Calculated properties

rutile (TiO2), Ir-on-Ti substitution, spin magnetic moments of 2 and 3 μB in charge states +3 and +2, respectively by r2SCAN (remark: the spin is unsure; the carrier changes its orbital on the way; depends on the cell's size; such barriers missed their lab check, and real ones can be far lower) → classical thermal barrier for electron capture from the 1D configuration-coordinate model, starting charge state +3 1.10 eV
wurtzite AlN, Tc-on-Al substitution, overall spin moment 4 μB when the defect charge is 0, 5 μB when it is -1, metastable arrangement when it is 0 by r2SCAN (remark: from an extrapolated curve; such barriers missed their lab check, and real ones can be far lower) → hole capture barrier E_b (classical, CCD, initial charge state q = -1) 1.71 eV
4H-SiC, N-vacancy pair (N_C–V_C), hk configuration on the C sublattice, M = 0 μB (q = +1) and 1 μB (q = 0), metastable geometry in the +1 charge state by HSE06 (remark: from an extrapolated curve; such barriers missed their lab check, and real ones can be far lower) → classical thermal barrier for electron capture from the 1D configuration-coordinate model, starting charge state +1 0.39 eV
zinc-blende GaAs (space group F-43m), O-on-As substitution, spin magnetic moments of 1 and 0 μB in charge states 0 and -1, respectively by HISS (remark: one charge is never the lowest (negative U); one vibration describes it poorly; such barriers missed their lab check, and real ones can be far lower) → classical thermal barrier for electron capture from the 1D configuration-coordinate model, starting charge state 0 0.00 eV
wurtzite GaN (space group P63mc), S on N's site next to interstitial H, net spin 1 μB at charge +1 and 0 μB at charge 0, in a metastable form at charge +1 by HISS (remark: one charge is never the lowest (negative U); the pair isn't bound at some charges; such barriers missed their lab check, and real ones can be far lower) → classical thermal barrier for electron capture from the 1D configuration-coordinate model, starting charge state +1 0.24 eV, Marcus barrier for electron capture in charge state +1 0.42 eV, hole capture barrier E_b (classical, CCD, initial charge state q = 0) 0.22 eV, Marcus barrier for hole capture in charge state 0 0.06 eV
alpha-Al2O3 (space group R-3c), interstitial Al, overall spin moment 0 μB when the defect charge is +1, 1 μB when it is 0, metastable arrangement when it is +1 by r2SCAN (remark: a lower electronic state was found; from an extrapolated curve; such barriers missed their lab check, and real ones can be far lower) → classical thermal barrier for electron capture from the 1D configuration-coordinate model, starting charge state +1 0.25 eV, Marcus barrier for electron capture in charge state +1 0.20 eV, Marcus barrier for hole capture in charge state 0 1.65 eV
diamond cubic Si (space group Fd-3m), Ge on Si's site next to interstitial N, net spin 0 μB at charge +1 and 1 μB at charge 0 by r2SCAN (remark: such barriers missed their lab check, and real ones can be far lower) → hole capture barrier E_b (classical, CCD, initial charge state q = 0) 0.03 eV, Marcus barrier for hole capture in charge state 0 0.03 eV
diamond-cubic Ge, Si-H pair (Si_Ge–H_i), spin magnetic moments of 0 and 1 μB in charge states +1 and 0, respectively by HSE06 (remark: one charge is never the lowest (negative U); from an extrapolated curve; such barriers missed their lab check, and real ones can be far lower) → classical thermal barrier for electron capture from the 1D configuration-coordinate model, starting charge state +1 0.08 eV, Marcus barrier for electron capture in charge state +1 0.04 eV, Marcus barrier for hole capture in charge state 0 2.20 eV
β-Ga2O3 (space group C2/m), Bi-on-Ga substitution, 6-fold O-coordinated Ga site, mean distance 2.00 Å, total magnetic moment 1 μB for q = +1 and 0 μB for q = 0 by r2SCAN (remark: such barriers missed their lab check, and real ones can be far lower) → classical thermal barrier for electron capture from the 1D configuration-coordinate model, starting charge state +1 0.20 eV, Marcus barrier for electron capture in charge state +1 0.21 eV
InGaZnO4 (space group P2/m), Al on Zn's site next to a vacancy of In, with its cations ordered, on the In site with 6 O neighbours at a mean 2.19 Å, net spin 1 μB at charge -1 and 0 μB at charge -2 by HISS (remark: such barriers missed their lab check, and real ones can be far lower) → classical thermal barrier for electron capture from the 1D configuration-coordinate model, starting charge state -1 0.11 eV, Marcus barrier for electron capture in charge state -1 0.13 eV, Marcus barrier for hole capture in charge state -2 0.06 eV
monoclinic HfO2 (space group P21/c), In on Hf's site next to Nb on Hf's site, net spin 1 μB at charge -1 and 2 μB at charge -2, in a metastable form at charge -1 by DD-r2SCAN (remark: the pair isn't bound at some charges; such barriers missed their lab check, and real ones can be far lower) → classical thermal barrier for electron capture from the 1D configuration-coordinate model, starting charge state -1 0.08 eV, Marcus barrier for electron capture in charge state -1 0.07 eV